1. La<sub>2</sub>NI<sub>2</sub>Cl (space group C2/m, no. 12): r²SCAN+rVV10 exfoliation energy normalised by in-plane area 16.4 meV/Å², energy cost per atom of exfoliating a layer 61 meV atom⁻¹, IE (monolayer) 6.17 eV
2. CsNb(PO<sub>4</sub>)<sub>2</sub> (001) surface (space group C2/m, no. 12), terminated by half a plane of Cs over O, from the bulk band edges: HSE06 electron affinity (EA) 2.41 eV